We ran rev-vdW-DF2 on inward diffusion of P at the Al/Ni-terminated NiAl(110) surface (1.4 P atoms/nm², from its most stable site on the surface to that 2.15 to 4.3 Å deep) (remark: not checked against measurements; the highest saddle was missed, so the barrier is only a lower bound; the saddle leads to a state with a displaced host atom) and found that its frequency factor at 300 °C is 2.9e+12 s⁻¹.